First-principles data

Q: What does ωB97M-V/SMD//B3LYP-D4 give for the aqueous cleavage of the Ge-O bond of Ge(OGeH3)(OH)2-OGeH3 (a cluster model of GeO2) by OH⁻ (3 further explicit waters, etchant at 1 mol/L, associative path) (remark: this method missed its lab check)?
A: The ΔE_elec of the reactant complex vs. separated reactants is -85.4 kJ/mol, the ΔE_elec of TS1 (Ge–O formation, H transfer) vs. separated reactants is -48.7 kJ/mol, the ΔE_elec of the intermediate (adduct) vs. separated reactants is -97.3 kJ/mol, the ΔE_elec of the Ge–O bond-breaking transition state TS2 vs. separated reactants is -52.1 kJ/mol and the ΔE_el(separated reactants → product complex) is -77.4 kJ/mol.

Q: What does ωB97M-V/SMD//B3LYP-D4 give for the aqueous cleavage of the Si-Ge bond of SiH3-GeH3 (a cluster model of SiGe) by HF with H3O⁺ (3 further explicit waters, etchant at 1 mol/L, its parts already together, direct path with no adduct) (remark: this method missed its lab check)?
A: The ΔE_elec of the reactant complex vs. separated reactants is -18.7 kJ/mol, the relative electronic energy of the TS (Si-F formation, Si-Ge cleavage, 3 H transfers) vs. separated reactants is 63.5 kJ/mol and the ΔE_el(separated reactants → product complex) is -98.7 kJ/mol.

Task: estimate the ωB97M-V/SMD//B3LYP-D4 result for aqueous H3PO4 etching of the Ge-O bond in a Ge(GeH3)(OH)2-OGeH3 cluster modelling native germanium oxide (explicit solvation by 3 further H2O, 1 mol dm⁻³ etchant, by an associative mechanism) (remark: this method missed its lab check).
Answer: ΔE_elec of the reactant complex vs. separated reactants -61.3 kJ/mol, ΔE_elec of TS1 (Ge–O formation, H transfer) vs. separated reactants -20.3 kJ/mol, ΔE_elec of the intermediate (adduct) vs. separated reactants -50.6 kJ/mol and ΔE_el(separated reactants → product complex) -57.1 kJ/mol

Task: estimate the ωB97M-V/SMD//B3LYP-D4 result for the Si-N bond-breaking reaction in wet etching of silicon nitride (modeled as a Si(NH2)(OH)2-N(SiH3)2 cluster) by aqueous OH⁻ with N(CH3)4⁺ (associative mechanism, 3 additional explicit waters, preformed etchant complex at 1 mol/L) (remark: this method missed its lab check).
Answer: ΔE_elec of the reactant complex vs. separated reactants -91.7 kJ/mol, electronic energy of the first transition state (Si-O bond formation) relative to the separated reactants -36.2 kJ/mol, electronic energy of INT1 (adduct) relative to the isolated reactants -81.5 kJ/mol, electronic energy ΔE of the second TS (transfer of H) measured from the separated reactants -47.1 kJ/mol, ΔE_el(separated reactants → adduct IM2) -80.2 kJ/mol and ΔE(TS3, H transfer) relative to isolated reactants -76.2 kJ/mol

Task: estimate the ωB97M-V/SMD//B3LYP-D4 result for OH⁻-induced Ge–Ge cleavage of Ge(GeH3)(OH)2-GeH3 in water (cluster model for Ge) (etchant at 1 mol/L, no additional explicit waters, associative path) (remark: this method missed its lab check; with so few waters the separated reactants lie too high, so the etchant seems too reactive).
Answer: ΔE_elec of the reactant complex vs. separated reactants -55.9 kJ/mol, ΔE_elec of TS1 (Ge–O formation, H transfer) vs. separated reactants -30.7 kJ/mol, electronic energy of INT1 (adduct) relative to the isolated reactants -54.5 kJ/mol, electronic energy of the second transition state (Ge–Ge bond breaking) with respect to the isolated reactants -33.4 kJ/mol, E_elec rel. to isolated reactants (2nd intermediate, bond broken, new group on centre) -38.7 kJ/mol and ΔE(TS3, H transfer) relative to isolated reactants 6.6 kJ/mol

Task: estimate the ωB97M-V/SMD//B3LYP-D4 result for the aqueous cleavage of the Si-N bond of SiF3-N(SiH3)2 (a cluster model of silicon nitride) by water (6 further explicit waters, in pure water, associative path) (remark: this method missed its lab check).
Answer: ΔE_elec of the reactant complex vs. separated reactants -24.1 kJ/mol, electronic energy of INT1 (adduct) relative to the isolated reactants -59.6 kJ/mol, electronic energy ΔE of the second TS (transfer of H) measured from the separated reactants -61.1 kJ/mol, ΔE_el(separated reactants → adduct IM2) -67.7 kJ/mol, ΔE(TS3, H transfer) relative to isolated reactants -32.3 kJ/mol and electronic energy of INT3 (adduct) relative to the separated reactants -57.2 kJ/mol

Task: estimate the ωB97M-V/SMD//B3LYP-D4 result for Sc–O bond cleavage in ScF2(H2O)-OSc(OH)2(H2O) (a cluster model of Sc2O3) by HF2⁻ in aqueous solution (3 added explicit waters, c(etchant) = 1 mol/L, via initial addition of the new group to the metal) (remark: this method missed its lab check; includes the metal's uptake of water; the metal may hold too few waters; forms with a further bridge, which can be much lower, were left out).
Answer: ΔE_elec of the reactant complex vs. separated reactants -181.9 kJ/mol, electronic energy of the first transition state (Sc-F bond formation) relative to the separated reactants -163.4 kJ/mol, electronic energy ΔE of intermediate 1 (bond unbroken, new ligand other than H₂O on the metal centre) with respect to the free reactants -218.4 kJ/mol, electronic energy of TS2 (Sc–F bond formation) relative to separated reactants -186.8 kJ/mol, ΔE_el of INT2 vs. separated reactants (scissile bond intact, new non-aqua ligand on the metal) -242.9 kJ/mol and electronic energy of TS3 (2 H transfers) relative to the separated reactants -193.3 kJ/mol

Task: estimate the ωB97M-V/SMD//B3LYP-D4 result for the Si–H bond of SiH(GeH3)2–H, a SiGe cluster model, cleaved by HF with H3O⁺ in water (extra explicit H2O: 3, etchant: 1 mol/L, preassociated, pathway: direct, no adduct) (remark: this method missed its lab check).
Answer: ΔE_elec of the reactant complex vs. separated reactants -24.3 kJ/mol, electronic energy of the transition state relative to the separated reactants, Si-F forms, Si-H breaks and 3 H transfers 48.0 kJ/mol and ΔE_el(separated reactants → product complex) -72.3 kJ/mol